crystal & symmetry & method & remark & result \\
\hline
trigonal LuYO3 & No. 156 & MACE-MPA-0 (machine-learned potential) & - & elastic stiffness coefficient c44 83.48 GPa; Poisson's ratio ν_H in the Hill approximation 0.357; longitudinal wave velocity of the polycrystalline aggregate 5.315 km/s; transverse wave speed c_T in a polycrystalline solid 2.505 km/s; Θ_D (elastic) 354.6 K \\
tetragonal ordered InP0.25As0.75 & No. 121 & MACE-MPA-0 (machine-learned potential) & - & elastic stiffness coefficient c44 33.35 GPa; Poisson's ratio ν_H in the Hill approximation 0.324; Vickers hardness (empirical model) 3.468 GPa; longitudinal wave velocity of the polycrystalline aggregate 4.136 km/s; transverse wave speed c_T in a polycrystalline solid 2.112 km/s; Θ_D (elastic) 229.8 K \\
tetragonal Ta4CBr & No. 99 & MACE-MPA-0 (machine-learned potential) & - & elastic stiffness coefficient c44 26.10 GPa; Poisson's ratio ν_H in the Hill approximation 0.326; longitudinal wave velocity of the polycrystalline aggregate 3.666 km/s; transverse wave speed c_T in a polycrystalline solid 1.864 km/s; Θ_D (elastic) 241.9 K \\
InGaAlSb3 & P3m1 & PET-OMat-S (machine-learned potential) & - & elastic stiffness coefficient c44 20.21 GPa; Poisson's ratio ν_H in the Hill approximation 0.277; Vickers hardness (empirical model) 3.349 GPa; longitudinal wave velocity of the polycrystalline aggregate 3.811 km/s; transverse wave speed c_T in a polycrystalline solid 2.117 km/s; Θ_D (elastic) 220.5 K \\
trigonal Mg6Se5Te & No. 156 & SevenNet-0 (machine-learned potential) & - & elastic stiffness coefficient c44 14.78 GPa; Poisson's ratio ν_H in the Hill approximation 0.326; longitudinal wave velocity of the polycrystalline aggregate 4.460 km/s; transverse wave speed c_T in a polycrystalline solid 2.266 km/s; Θ_D (elastic) 248.7 K \\
Sr2PbMnO6 & P-3m1 & CHGNet 0.3.0 (machine-learned potential) & not the ground state & elastic stiffness coefficient c44 1.94 GPa; Poisson's ratio ν_H in the Hill approximation 0.386; longitudinal wave velocity of the polycrystalline aggregate 3.467 km/s; transverse wave speed c_T in a polycrystalline solid 1.495 km/s; Θ_D (elastic) 202.5 K \\
CoIrAgCu & P3m1 & MACE-MPA-0 (machine-learned potential) & - & elastic stiffness coefficient c44 35.41 GPa; Poisson's ratio ν_H in the Hill approximation 0.333; longitudinal wave velocity of the polycrystalline aggregate 4.268 km/s; transverse wave speed c_T in a polycrystalline solid 2.137 km/s; Θ_D (elastic) 295.5 K \\
MnFePtNi9 & P4mm & SevenNet-0 (machine-learned potential) & - & elastic stiffness coefficient c44 88.19 GPa \\
tetragonal Ga2AlP3 & No. 119 & PET-OMAD-S+D3(BJ) (machine-learned potential) & - & elastic stiffness coefficient c44 57.81 GPa; Poisson's ratio ν_H in the Hill approximation 0.280; Vickers hardness (empirical model) 6.634 GPa; longitudinal wave velocity of the polycrystalline aggregate 6.280 km/s; transverse wave speed c_T in a polycrystalline solid 3.472 km/s; Θ_D (elastic) 426.5 K \\
tetragonal ordered InP0.5As0.5 & No. 115 & DFT (PBE) & doubtful & elastic stiffness coefficient c44 34.93 GPa; Poisson's ratio ν_H in the Hill approximation 0.288; Vickers hardness (empirical model) 4.004 GPa; longitudinal wave velocity of the polycrystalline aggregate 4.247 km/s; transverse wave speed c_T in a polycrystalline solid 2.319 km/s; Θ_D (elastic) 252.8 K \\
hexagonal RbSn2AsBr2 & No. 187 & DFT (PBEsol) & - & elastic stiffness coefficient c44 19.41 GPa; Poisson's ratio ν_H in the Hill approximation 0.321; longitudinal wave velocity of the polycrystalline aggregate 3.107 km/s; transverse wave speed c_T in a polycrystalline solid 1.595 km/s; Θ_D (elastic) 169.2 K \\
rhombohedral Li2TaNbO6 & No. 148 & CHGNet 0.3.0 (machine-learned potential) & - & elastic stiffness coefficient c44 91.15 GPa; Poisson's ratio ν_H in the Hill approximation 0.246; longitudinal wave velocity of the polycrystalline aggregate 6.307 km/s; transverse wave speed c_T in a polycrystalline solid 3.660 km/s; Θ_D (elastic) 542.3 K \\
Ba2TiPbO6 & P4mm & MACE-MPA-0 (machine-learned potential) & - & elastic stiffness coefficient c44 61.25 GPa; Poisson's ratio ν_H in the Hill approximation 0.262; longitudinal wave velocity of the polycrystalline aggregate 5.203 km/s; transverse wave speed c_T in a polycrystalline solid 2.954 km/s; Θ_D (elastic) 396.1 K \\
rock-salt YTe & No. 225 & DFT (PBEsol) & - & elastic stiffness coefficient c44 8.20 GPa \\
InSbS3 & R3m & PET-OMAD-S+D3(BJ) (machine-learned potential) & - & elastic stiffness coefficient c44 22.16 GPa \\
rhombohedral AgCuTa2O6 & No. 155 & MACE-MPA-0 (machine-learned potential) & - & elastic stiffness coefficient c44 74.67 GPa; Poisson's ratio ν_H in the Hill approximation 0.323; longitudinal wave velocity of the polycrystalline aggregate 5.690 km/s; transverse wave speed c_T in a polycrystalline solid 2.908 km/s; Θ_D (elastic) 424.6 K \\